First-principles data

an extra Rh atom in amorphous GeS2, charge +3, mean over cells' lowest sites / r²SCAN (remark: this method missed its lab check; a learned potential made the glass; the guest binds to a flaw of the glass in some cells; charge or spin leaves the guest in some cells; an electronic state is unsure) / d$_{min}$(Rh–X), X = any neighbouring atom: 2.30 Å
tetragonal strontium titanium oxide, V$_{\mathrm{Ti}}$, net spin moment: 1 μB for charge -1, 0 μB for charge -2, metastable defect configuration for charge -1 / HSE06 (remark: one charge is never the lowest (negative U); depends on the cell's size; the host itself traps this carrier about as well; may include a distortion of the host itself) / charge-state transition level (−1/−2) referenced to the VBM: 0.49 eV / charge-state transition level (−1/−2) under the CBM: 2.87 eV
wurtzite AlN in P63mc, Si on Al's site next to a vacancy of Al, charge +1, spin 3/2, about C1 symmetry, nucleus: Al with 4 N at 1.86 to 1.92 Å, 4.6 Å from the atom with the most spin / HSE06 (remark: the ground state is unsure; the isotropic part lacks core polarization) / smallest-magnitude principal value of the ²⁷Al hyperfine tensor: -9.14 MHz / intermediate-magnitude principal component of A(²⁷Al): -10.1 MHz / principal ²⁷Al hyperfine coupling of largest magnitude: -10.2 MHz
the aqueous cleavage of the Si-C bond of SiF3-CH=CH2 (a cluster model of a low-k film, as made or after a plasma) by acid hydrolysis with H3O⁺, 3 further explicit waters, etchant at 1 mol/L, associative path / LC-ωPBE-D3(BJ)/SMD//B3LYP-D4 (remark: this method missed its lab check; probably too high, as the hydronium must stay beside the bond) / G(reactant complex) − G(separated reactants) at 25 °C: 39.2 kJ mol⁻¹ / free energy of the adduct intermediate relative to the isolated reactants at 25 °C: 59.0 kJ mol⁻¹ / Gibbs energy of the second transition state relative to the separated reactants (Si-O forms, Si-C breaks and 2 H transfers, 25 °C): 146.9 kJ/mol / ΔG of the product complex vs. separated reactants (25 °C): -30.9 kJ mol⁻¹
indium gallium oxide (amorphous, 1 In per 2 Ga), O atom (bonded to 1 In and 2 Ga at 1.86 to 2.09 Å) (the lower in coupling of 2 such), quenched structure 8, no defects / LAK on r²SCAN geometries (remark: such values missed their lab check; a learned potential made the glass) / oxygen-17 quadrupolar coupling C_Q: 1.93 MHz
H adatom on the Mo(110) surface with an initial CO areal density of 10.7 nm⁻², 1.12 nm² of surface per periodic cell / rev-vdW-DF2 (remark: this method missed its lab check on clean surfaces) / H$_2$(g)-referenced formation energy: -0.52 eV / change in adsorption energy relative to the clean surface (positive = weaker binding): 0.18 eV
unsupported (110) nanosheet comprising 6 cationic layers of t-ZrO$_2$ (P42/nmc), indices for (a, b, c) = (3.6, 3.6, 5.2) Å, 2 HCl(ads) per 26 Å² on each side / LDA on r²SCAN+rVV10 geometries (remark: not checked against measurements; the bare film is only metastable; it may have no barrier to the lower form; only metastable) / total-energy change on adsorption per HCl added to the pristine slab (negative if stabilizing): -1.994 eV
hexagonal lanthanum(III) oxide in P$\bar{3}$m1, Hf$_{\mathrm{La}}$-O$_{\mathrm{i}}$ associate, charge 0, spin 1/2, about Cs symmetry, nucleus: La with 7 O at 2.37 to 2.72 Å, 2.42 Å from the atom with the most spin / PBEsol on HSE06 geometries (remark: this charge is never the stable one; the isotropic part lacks core polarization) / ¹³⁹La Fermi contact hyperfine coupling: 59.2 MHz / lanthanum-139 axial hyperfine parameter b (with A∥ = a + 2b): 23.9 MHz
HfO$_2$($\bar{1}$11) (monoclinic, fluorinated, F coverage 18.3 nm⁻²), surface Hf atom (bonded to 3 O and 4 F, and to C of the adsorbate; 2.2 Å below the adsorbate-free surface's top heavy atom) beside intact adsorbed InMe3, adsorbed at an areal density of 0.76/nm² / r²SCAN ΔSCF on r²SCAN+rVV10 geometries (remark: its lab check passed, but had no case like this; the surface is metastable, as it has a lower form; partly dissociated, with a bond stretched by over 18%; its calibration, in a metal, may not carry over; at best metastable, as a reacted form is lower; a bond of the surface opens; less sure for a transition metal in a compound) / Hf 4f7/2 binding energy (referenced to the vacuum level of the adsorbate-free surface, calibrated to one measured line): 24.27 eV
NaCl in Fm-3m, in tension along [110], other stresses relaxed / r²SCAN / deformation energy ΔE at 15% strain in tension: 48.6 meV per atom / deformation energy ΔE at 17.5% strain in tension: 63.4 meV per atom / deformation energy ΔE at 18.1% strain in tension: 67.2 meV per atom / deformation energy ΔE at 18.8% strain in tension: 71.2 meV per atom / deformation energy ΔE at 20% strain in tension: 79.3 meV per atom
interstitial H in amorphous In-W-O with an In/W atomic ratio of 5/1, 165-atom cell, configuration 1 / HSE06 (relaxed in HSE06) + transition-state theory with r²SCAN prefactors (remark: a learned potential made the glass; the activation energy is too high, to judge by measurements on In-Ga-Zn oxides) / base-10 logarithm of the defect diffusivity in cm²/s at 100 °C in the +1 charge state: -19.0 / base-10 logarithm of the defect diffusivity in cm²/s at 200 °C in the +1 charge state: -15.3 / base-10 logarithm of the defect diffusivity in cm²/s at 300 °C in the +1 charge state: -12.8 / base-10 logarithm of the defect diffusivity in cm²/s at 400 °C in the +1 charge state: -11.1
H$_3$O⁺-assisted Si–O bond scission by HF in the hafnium silicate cluster SiF$_3$-OHf(OH)$_3$ in water, associative route in 1 M pre-associated etchant with 3 extra explicit solvent waters / ωB97M-V/SMD//B3LYP-D4 (remark: this method missed its lab check; includes the metal's uptake of water; the metal may hold too few waters; forms with a further bridge, which can be much lower, were left out) / ΔG(INT3, adduct) vs. separated reactants at 25 °C: -87.6 kJ mol⁻¹ / ΔG(TS4) vs. separated reactants (Si-O breaks, H transfer, 25 °C): -59.3 kJ mol⁻¹ / ΔG of the product complex vs. separated reactants (25 °C): -78.2 kJ mol⁻¹
isolated Al atom on the clean (101) surface of anatase-phase TiO$_2$ / transition-state theory on HSE06//r²SCAN+rVV10 with r²SCAN+rVV10's prefactor (remark: the same calculation in r2SCAN+rVV10 missed its lab check on barriers; the adatom is metastable, as it's lower once it enters or rearranges the surface; it lies within the top layers, so is no ordinary adatom; the program warned about an electronic state) / Γ$_{hop}$ per path in the second easiest direction at 25 °C: 5.9e-15 s⁻¹ / Γ$_{hop}$ per path in the second easiest direction at 100 °C: 2.5e-09 s⁻¹ / Γ$_{hop}$ per path in the second easiest direction at 250 °C: 0.0068 s⁻¹ / Γ$_{hop}$ per path in the second easiest direction at 400 °C: 26 s⁻¹
Cl loss from adsorbed CoCl$_2$ to give CoCl* and Cl* on Al/Co-terminated CoAl(110) with 14.3 atoms/nm² of predeposited Al, 0.91 nm² of surface per periodic cell / harmonic transition-state theory on RPBE//rev-vdW-DF2 (remark: the surface itself rearranges; an adsorbed state may be short-lived) / log10(k$_{rev}$/s⁻¹) at 300 °C, per site at unit coverages: 8.8
Al1 N1 Ti2 in P6$_3$/mmc, vacancy-mediated vanadium diffusion, replacing aluminum, with an aluminum-site vacancy as its partner / RPBE on r²SCAN geometries / m_V, lowest-energy state: 1.27 μ_B
α-cristobalite SiO$_2$(101) bearing 4.9 Si-H bonds per nm², O atom (in HO2; bonded to H and O; donating an H bond to O) of reacted O3 (split into OH (with H from the slab, on Si) and HO2 (with H from the slab, on Si)), adsorbed at an areal density of 0.61/nm² / HSE06 ΔSCF on r²SCAN+rVV10 geometries (remark: its lab check passed, but had no case like this; other products may be lower; less sure, as electrons probably drifted into a level that the hole pulls down) / O 1s binding energy (referenced to the vacuum level of the adsorbate-free surface, calibrated to one measured line): 539.40 eV / O 1s core-level shift with respect to the substrate line: 1.77 eV